Computed values

At the HSE06 level, Gd-doped monoclinic Hf0.75Zr0.25O2 (P21/c) with Gd on 12.5% of cation sites and charge-compensating vacancies on 3.12% of O sites (stress-free, one quasi-random Hf21Zr7Gd4O62 cell) (remark: not checked against measurements) shows a pseudocubic lattice parameter, shortest axis of 5.185 angstrom, an intermediate pseudocubic lattice constant of 5.215 angstrom and a largest of the three pseudocubic cell lengths of 5.340 angstrom.
At the rev-vdW-DF2 level, the reaction AlCpCl2* → AlCpCl* + Cl* on Al/Cu-terminated θ-CuAl2(101) shows a breaking Al-Cl bond distance at the TS of 2.99 angstrom, a ν‡ (magnitude of the imaginary frequency, fixed slab) of 71 1/cm, a net charge on the adsorbate at the saddle point (Bader partitioning) of -0.42 e and a zero-point energy correction to the forward activation energy of 0.00 eV.
According to transition-state theory on rev-vdW-DF2//r2SCAN+rVV10, the reaction O-Zr(NMe2)3* + H2O → O-Zr(NMe2)2(OH)* + HNMe2 (co-reactant's ligand exchange; following O-H* + Zr(NMe2)4 → O-Zr(NMe2)3* + HNMe2; the grafted Zr is bonded to one O and two OH of the surface) on (0001) surface of α-Al2O3, hydroxylated with 15.3 bridging OH per nm² (1.37 nm² cell) (remark: r2SCAN+rVV10 missed its lab check on barriers; a lower path may exist) has a lg(k/s⁻¹) from an intermediate at 100 °C of 5.9, a lg(k/s⁻¹) from an intermediate at 200 °C of 7.1, a lg(k/s⁻¹) from an intermediate at 300 °C of 7.9 and a lg(k/s⁻¹) from an intermediate at 400 °C of 8.5.
According to ωB97M-V/C-PCM//B3LYP-D4, the aqueous oxidation of the Si-As bond of SiH2(OH)-AsH2 (a cluster model of arsenic-doped silicon) by H2O2 with HCl (3 further explicit waters, etchant at 1 mol/L, its parts already together, multistep oxidation) (remark: this method missed its lab check; the change with temperature is unreliable) has a log10(k_Eyring/s⁻¹) per bond at 80 °C with 1 mol/L pre-associated etchant of -0.9.
According to r2SCAN+rVV10, the band of the O-H stretch of weakly hydrogen-bonded OH bonded to Si (one mode per cell) at the reacting site before the step O-SiMe3* + SiH2Cl2 → O-SiH2Cl* + SiMe3Cl (earlier: SiMe3(NMe2) binds at O-H and loses NMe2 as HNMe2) on α-cristobalite SiO2(101) with 4.9 single silanols per nm² (1.6 nm² cell) (remark: such values missed their lab check in r2SCAN+rVV10) has a harmonic wavenumber of 3695 1/cm and an ω_harm (D in place of H) of 2691 1/cm.
According to HSE06 on r2SCAN geometries, an O atom (bonded to 1 Ga and 3 Zn; 3.54 Å from the defect) at interstitial H (charge +1; as a hydroxyl; nearest metals Zn at 2.4 Å, Zn at 2.6 Å, Zn at 3.1 Å, Ga at 3.1 Å and Zn at 3.1 Å) in amorphous GaZnO_x (Ga/Zn = 1/5) (remark: such values missed their lab check; a learned potential made the glass) has a ¹⁷O QCC (C_Q) of 1.81 MHz.
At the PBEsol ΔSCF on r2SCAN+rVV10 geometries level, an N atom (in C6H19N3OTa; bonded to 2 C and Ta; one of 3 alike) of the adsorbed product of the step O-Ta(NMe2)4* + H2O → O-Ta(NMe2)3(OH)* + HNMe2 (earlier: Ta(NMe2)5 binds at O-H and loses NMe2 as HNMe2) on amorphous Ta2O5 with 4.7 OH per nm² (coverage 0.79 per nm²) (remark: not checked against measurements; one small patch, and a learned potential made the glass; the surface is metastable, as it has a lower form; the product may have lower forms) shows a nitrogen 1s core-level binding-energy shift relative to N bonded to 2 C and Ta in gaseous Ta[N(CH3)2]5, mean of 5 atoms of this kind of -0.04 eV.
At the r2SCAN level, missing O atom with 2 H atoms added, near the boundary of monoclinic HfO2(001) on amorphous SiO2 (2.5 Å into the monoclinic HfO2 from interface 1) (remark: one site in one model; the same calculation in HSE06 missed its lab check) shows a +2/0 transition energy with respect to the valence-band top of monoclinic HfO2 of 2.83 eV and a 0/-2 transition energy with respect to the valence-band top of monoclinic HfO2 of 4.42 eV.
At the CCSD(T)//ωB97X-D3(BJ) level, the gas-phase dissociative ionization e⁻ + CoH(chd) → Co(chd)⁺ + H + 2 e⁻ (chd: 1,3-cyclohexadiene) (remark: not checked against measurements; spin-contaminated) shows a 0 K thermochemical limit for the reaction of 8.93 eV.
According to r2SCAN, an O atom (bonded to 3 Ga at 1.82 to 2.01 Å) in amorphous multicomponent oxide with In, Ga and Zn cations in a mole ratio of 1:4:1 (defect-free, quenched sample 6) (remark: such values missed their lab check; a learned potential made the glass) has a ¹⁷O QCC (C_Q) of 3.75 MHz and an EFG tensor asymmetry of 0.43.
According to r2SCAN, Zr-doped GaAs (F-43m, 6.9×10²⁰ cm⁻³, 3.12% of Ga sites substituted) (periodic array of neutral dopants, at the undoped r2SCAN lattice, no spin-orbit coupling) (remark: not checked against measurements) has a centroid of the second-lowest majority-spin Zr d band in the conduction band, measured from the valence band maximum of 2.15 eV, a minimum energy of the second-lowest majority-spin Zr d band within the conduction band, measured from the valence-band edge of 1.95 eV, a top of the second-lowest majority-spin Zr d level in the conduction band above the valence band edge of 2.26 eV, an occupation of the second-lowest Zr-d state within the conduction band (majority-spin channel) of 0.0 % and a Zr weight of the second-lowest majority-spin Zr d level in the CB of 29 %.
According to DD-PBE0 on r2SCAN geometries, an additional nickel atom in the amorphous GeSe matrix (charge 0, mean over cells) (remark: not checked against measurements; a learned potential made the glass) has a barrier to diffuse 10 Å from its lowest-energy site of 1.24 eV.
According to r2SCAN+rVV10, cerium-doped ZrO2, antipolar orthorhombic phase (Pbca), dopant concentration 12.5% of cation sites (clamped to the polar phase's (001) plane at 0% biaxial strain, in its own lowest orientation, one quasi-random Zr28Ce4O64 cell) (remark: not checked against measurements) has a ΔE vs. polar Pca21 film of -3.7 meV per formula unit.
At the r2SCAN with half a core hole level, an O atom (neighbours Ga at 1.84 Å (which has 4 O), Ga at 2.03 Å (5 O), Ga at 2.16 Å (5 O), In at 2.25 Å (6 O)) in amorphous multicomponent oxide with In, Ga and Zn cations in a mole ratio of 2:3:1 (defect-free, quenched sample 1, 1 eV broadening, energy scale calibrated to ZnO's measured peak) (remark: not checked against measurements; a learned potential made the glass) shows an O K-edge absorption cross section at the 1st of 3 peaks of 1.48 Mb, an O K-edge absorption cross section at the 2nd of 3 peaks of 1.05 Mb and an O K-edge NEXAFS cross section at the 3rd of 3 maxima of 0.88 Mb.
According to rev-vdW-DF2, NH2NH adsorbed on Mo(321) precovered with 5.4 I per nm² (1.11 nm² cell) (remark: the layer rearranges into a higher form than its reference, and a lower one may exist) has a net Bader charge of the adsorbate of -0.46 e, an adsorbate-induced work function change of -0.15 eV and a highest harmonic vibrational frequency of the adsorbate of 3300 1/cm.
According to HSE06-D3//r2SCAN+rVV10, Si(OEt)4 adsorbed on fluorinated rutile TiO2(110), with 5.2 terminal F and 5.2 bridging F per nm² (coverage 0.87 per nm², intact) (remark: not checked against measurements; depends on the slab's thickness; the surface is metastable, as it has a lower form; a bond of the surface opens) has a ΔE_ads (negative means binding) of -1.56 eV.
According to a collision-limit estimate on CCSD(T)//PBE0-D3(BJ), the gas-phase reaction WOCl4(PH3) → WOCl4 + PH3 (remark: not checked against measurements; at the collision or kT/h limit) has a log10 of an upper bound on the high-pressure rate constant in s⁻¹ at 300 °C of 13.1.
According to rev-vdW-DF2, the reaction Rh(EtCp)(chd)* → Rh(EtCp)* + chd* on Rh(111) precovered with 7.6 O per nm² (1.57 nm² cell, chd: 1,3-cyclohexadiene) (remark: this method missed its lab check on clean surfaces' barriers; the layer has a lower arrangement that the search missed; counts from the reactant's rearranged layer; the top may be too high, as its layer is in a higher form than the reactant's; the search may have missed a lower arrangement of the layer; any barrier to entering the layer is left out; DFT didn't follow the whole path) has an apparent activation energy relative to the gas-phase reactant of -0.35 eV.
At the r2SCAN ΔSCF on r2SCAN+rVV10 geometries level, a surface Zr atom (bonded to 6 O and H; 0.9 Å below the adsorbate-free surface's top heavy atom) beside intact adsorbed SiH2Cl2 on pristine (-111) facet of m-ZrO2 (coverage 0.75 per nm²) (remark: its lab check passed, but had no case like this; its calibration, in a metal, may not carry over; at best metastable, as a reacted form is lower; less sure for a transition metal in a compound) shows a Zr 3d5/2 binding energy (referenced to the vacuum level of the adsorbate-free surface, calibrated to one measured line) of 186.69 eV.
At the r2SCAN ΔSCF on r2SCAN+rVV10 geometries level, a Cl atom (bonded to W) of intact adsorbed WCl6 on bare NiAl(110) (coverage 1.08 per nm²) (remark: not checked against measurements; partly dissociated, with a bond stretched by over 18%; may be in another magnetic state; at best metastable, as a reacted form is lower; a charge-transfer final state, so the main line may lie higher) shows a BE(Cl 2p3/2) + Φ(adsorbate-free surface) − BE(Cl 2p3/2, Cl bonded to W in WCl6 gas) of -3.45 eV and a Cl 2p3/2 BE shift due to final-state effects, referenced to Cl bound to W in WCl6 vapor (WF of the adsorbate-free surface added to the BE) of -1.97 eV.
According to HSE06, the F interstitial in galena (PbS) [Fm-3m, no. 225] (with the pure elements as reservoirs) (remark: a lower state may be missing; not checked against measurements) has a defect formation energy at mid-gap of -2.27 eV, a favored charge state for the Fermi level at the gap center of -1 e and a charge-state -1 formation energy (E_F at the VB maximum) of -1.87 eV.
According to HSE06 on r2SCAN geometries, an O atom (bonded to 3 Ga; 2.92 Å from the defect) at an O vacancy holding one H (charge +1; as H on metal; the missing O was bonded to 3 Ga; nearest metals Ga at 1.7 Å, Ga at 2.1 Å, Ga at 2.2 Å, Ga at 3.4 Å and Ga at 3.6 Å) in amorphous In-Ga oxide (In:Ga = 1:5) (remark: such values missed their lab check; a learned potential made the glass; the structure isn't a minimum in HSE06) has a ¹⁷O QCC (C_Q) of 6.33 MHz.
At the r2SCAN level, Zn2SnO4 (P4122) with W at 3.12% of the Zn positions and a dopant density of 7.7×10^20 cm^-3 (periodic array of neutral dopants, site beside 6 O, at the undoped r2SCAN lattice, site symmetry 2, no spin-orbit coupling) (remark: not checked against measurements) shows a majority-spin VB edge shift (doped − undoped), lowest split level of -0.238 eV, a spectral weight carried by the lowest level split from the top of the valence band, for majority spin of 7 %, an energy shift on doping of the second-lowest component of the split valence band maximum in the majority-spin channel of -0.010 eV and a spectral weight of the 2nd-lowest sublevel of the split VB edge for majority spin of 82 %.
At the PBEsol ΔSCF on r2SCAN+rVV10 geometries level, a Si atom (in Cl2HSi; bonded to H and 2 Cl, and to 4 Cu of the surface) of reacted SiHCl3 (split into Cl2HSi (on Cu) and Cl (on Cu)) on Cu(100) (clean surface) (coverage 0.99 per nm²) (remark: not checked against measurements; other products may be lower) shows an E_B(Si 2p3/2) + φ(adsorbate-free surface) − E_B(Si 2p3/2 of gaseous SiHCl3, site bonded to H and 3 Cl) of -3.70 eV.
At the RPBE//rev-vdW-DF2 level, adsorbed chlorine atoms on the Al/Cu-terminated η2-CuAl(001) surface, indexed with b < c < a (1.23 nm² cell) (remark: not checked against measurements; the surface itself rearranges) shows an average formation energy per adsorbate at a coverage of 8.1 nm⁻², relative to gas-phase Cl2 of -1.88 eV and an average formation energy per adsorbate at a coverage of 9.7 nm⁻², relative to gas-phase Cl2 of -1.69 eV.
At the harmonic transition-state theory on optB88-vdW//rev-vdW-DF2 level, surface reaction SiH3N(CH3)2* → N(CH3)2* + SiH3* over Si-terminated tetragonal MoSi2(112) pre-covered by 14.5 F atoms per square nanometre (1.24 nm² cell) (remark: the same calculation in rev-vdW-DF2 missed its lab check on clean surfaces' barriers; the layer has a lower arrangement that the search missed; the barrier may be too high, as the path starts above the reactants' lowest state; the surface itself rearranges; the layer rearranges into a higher form than its reference, and a lower one may exist; may include a further rebuilding of the surface; may be too fast, as any rise to the separated fragments isn't counted) shows a log10 of the reactive sticking probability at 300 °C, assuming no blocking by the layer of -24.3.
At the LC-ωPBE-D3(BJ)/SMD//B3LYP-D4 level, the aqueous oxidation of the Si-H bond of SiH(SiH3)2-H (a cluster model of silicon) by HO2⁻ (no further explicit waters, etchant at 1 mol/L, multistep oxidation) (remark: this method missed its lab check; in ωB97M-V/SMD it lies below a neighboring minimum, so is no barrier from that side; with so few waters the separated reactants lie too high, so the etchant seems too reactive) shows a ΔG_TS1 relative to the sum of the isolated reactants (Si–O bond making, T = 25 °C) of 29.4 kJ mol⁻¹.
At the r2SCAN level, interstitial S in Mo3Si [Pm-3n] (most stable site, S next to 1 Si and 4 Mo, host Si displaced off the lattice sites) shows a S vibrational energy ħω (lowest of three modes, frozen host lattice) of 38 meV, a ħω_2 of S in the frozen host (ω_1 ≤ ω_2 ≤ ω_3) of 50 meV and a highest vibrational mode energy ħω of S (host atoms fixed) of 67 meV.
At the r2SCAN level, P substituting for Al at the coincidence interface of Al-terminated θ-CuAl2(001) with Ti(0001) (one solute atom per 1.08 nm², matched at 3:15 surface cells, rotated by 15°, Ti strained by 0.1% and -3.6%) (remark: not checked against measurements; an idealized interface, with no sites tried inside the Ti; the partner has distorted; may depend strongly on the coverage; the host has moments that may be an artifact; the interface was relaxed in a higher electronic state; the solute relaxes over 1 Å off that site) shows an E_seg at the most stable segregation site, relative to a substitutional site in bulk CuAl2 (negative if bound) of -1.46 eV.
At the r2SCAN+rVV10 level, the reaction O-SiH2(NHtBu)* + H2O → O-SiH2(OH)* + tBuNH2 (co-reactant's ligand exchange; following O-H* + SiH2(NHtBu)2 → O-SiH2(NHtBu)* + tBuNH2; the grafted Si is bonded to two O of the surface) on hydroxylated monoclinic HfO2(-111), with 2.3 terminal OH and 2.3 bridging OH per nm² (1.31 nm² cell) (remark: this method missed its lab check on barriers; a higher saddle may lie on the way; the barrier may be largely the molecule's release from another site) shows an activation energy from the adsorbed state of 2.02 eV and a transition state energy with respect to the isolated reactants of 0.62 eV.
At the HSE06 level, O interstitial near the interface between Al2O3 and Ga-terminated GaAs(001) (1.4 Å into the amorphous Al2O3 from interface 2, the lower cation-terminated (001) face of GaAs against Al2O3, bonded to 1 Al + 1 O at charge 0, bonded to 1 Al + 1 Ga at charge -2) (remark: one site in one model) shows a net spin magnetic moment in charge state 0 of 0.00 μ_B, a closest-neighbor bond length of the O atom, to another O, charge state 0 of 1.484 angstrom and an IAO charge on the oxygen atom (q = 0) of -0.50 e.
According to ωB97X-D3(BJ), the reaction of WHBr4 with H2 to form WH2Br3 and HBr in the gas phase has a change in entropy from reactants to products at 298 K and 1 bar of 42.4 J/(mol K) and a ZPE correction to ΔH_rxn of 4.6 kJ mol⁻¹.